Calculated properties

r2SCAN predicts that a neutral silicon-on-germanium antisite defect (next to 1 Ge and 3 Si) in ordered Ge1.5Si1.5C [P3m1, trigonal] (simulation box of 32 atoms) has an electronic density of states near the Fermi level (within about 0.4 eV) of 0.105 states/eV per atom.

PBEsol predicts that the (110) face of cadmium telluride (slab thickness = 9.1 Å) has an electron affinity of 3.87 eV. Experiment gives CdTe (cubic, F-43m) an electron affinity of 4.28 eV.